compound; symmetry; case; theory; remark; result; experiment
NbPdGe; P4/nmm; -; PBEsol; -; formation energy -0.3 eV per atom; -
ordered Sn0.5Si0.5C; P3m1, no. 156; -; GW (G₀W₀@PBE); -; calculated band gap 1.6 eV; -
diamond (C); -; shear strain of +1.8% between the [110] and [001] directions; PBE+D4; -; "mean electronic relative permittivity 5.837; long-wavelength refractive index (mean over directions) 2.416"; unstrained C (diamond, Fd-3m): electronic permittivity 5.7 (from n squared), refractive index 2.417 (average index)
Hf4Al3C6; P63/mmc, no. 194; -; MACE-MPA-0 (machine-learned potential); -; volume 12 Å³ per atom; -
YLiOSe; P3m1; on the lattice of YLiOTe; PBE0@PBE; -; calculated band gap 2.7 eV; -
B3AlN2P2; P3m1, no. 156; -; PET-OMat-S (machine-learned potential); -; "shear modulus (Hill average) 97.78 GPa; Young's modulus (Hill average) 246.6 GPa; elastic constant C11 317.5 GPa; elastic constant C12 115.2 GPa; elastic constant C13 60.17 GPa; elastic constant C33 444.5 GPa"; -
ordered In0.5Al0.5P; P-4m2, no. 115; -0.8% isotropic strain within the (001) plane; GFN1-xTB (tight binding); without LO-TO splitting; highest zone-center phonon 374 cm⁻¹; -
LaGdH6; R-3m, no. 166; -; PBE; -; magnetic moment 0.9 μB per atom; -